Within DFT (LDA), ZrRhAs (space group P4/nmm, tetragonal) is found to have a D(E) averaged from about 0.2 eV below to about 0.2 eV above E_F of 0.784 states/eV per atom.
Within DFT-PBEsol, VMo8 (space group I4/mmm, tetragonal) (+2.4% biaxial strain in the (001) plane, other dimensions held) is found to have a D(E) averaged from about 0.2 eV below to about 0.2 eV above E_F of 0.585 states/eV per atom, a strain-induced change in total energy of 31.73 meV atom⁻¹ and a mean biaxial stress (tension positive) of 13.69 GPa.
Within TM, Mo2CrTiN4 (space group P-3m1) is found to have a D(E) averaged from about 0.2 eV below to about 0.2 eV above E_F of 0.443 states/eV per atom.
Within DFT (LDA), Ru3ZnSn2 (space group P4/mmm, tetragonal) (at 9 GPa) is found to have a D(E) averaged from about 0.2 eV below to about 0.2 eV above E_F of 0.748 states/eV per atom.
ZrHg2Sb (space group I-4m2) was studied in SCAN+rVV10, where its D(E) averaged from about 0.2 eV below to about 0.2 eV above E_F equals 0.470 states/eV per atom and its mean carrier speed at the Fermi energy equals 4.850 10⁵ m/s.
Within r2SCAN+D3(BJ), SeTe (space group C2/m, monoclinic) is found to have a D(E) averaged from about 0.2 eV below to about 0.2 eV above E_F of 0.307 states/eV per atom.
Within DFT-PBEsol, Mo4Cu3 (space group Fmmm, orthorhombic) (on the lattice of Mo4Ag3) is found to have a D(E) averaged from about 0.2 eV below to about 0.2 eV above E_F of 0.780 states/eV per atom.
Ti2Nb2WRu3 (space group P4mm, tetragonal) was studied in rev-vdW-DF2, where its D(E) averaged from about 0.2 eV below to about 0.2 eV above E_F equals 0.570 states/eV per atom.
Within DFT-r2SCAN, Os2Ir (space group C2/m, monoclinic) (on the lattice of Fe2Ir) (remark: doubtful: a control may not isolate what it is meant to, or may not be quite as described) is found to have a D(E) averaged from about 0.2 eV below to about 0.2 eV above E_F of 0.701 states/eV per atom.
Within DFT-HSE06, SnCdSeTe (space group R3m, rhombohedral) is found to have a D(E) averaged from about 0.2 eV below to about 0.2 eV above E_F of 0.053 states/eV per atom.
Co3CuAl4 (space group P3m1) was studied in r2SCAN+rVV10, where its D(E) averaged from about 0.2 eV below to about 0.2 eV above E_F equals 0.414 states/eV per atom, its spin polarisation near the Fermi level equals -27.06 %, its modulus of rigidity (Hill average) equals 53.12 GPa, its Hill Young's modulus E_H equals 140.2 GPa, its elastic tensor component C11 equals 219.7 GPa and its elastic tensor component C12 equals 105.1 GPa.
Within DFT-r2SCAN, IrAl8 (space group I4/mmm, tetragonal) (-2.25% biaxial strain in the (110) plane) is found to have a D(E) averaged from about 0.2 eV below to about 0.2 eV above E_F of 0.398 states/eV per atom, a strain-induced change in total energy of 11.83 meV atom⁻¹ and a mean biaxial stress (tension positive) of -5.923 GPa.